r²SCAN gives S substituting for Si at the (114)[1-10] symmetric tilt grain boundary in C11b WSi2 (substituting for Si 1.9 Å from the boundary plane, one solute atom per 0.82 nm²) (remark: not checked against measurements) a segregation energy from a substitutional site in bulk WSi2 (negative if bound) of -1.18 eV.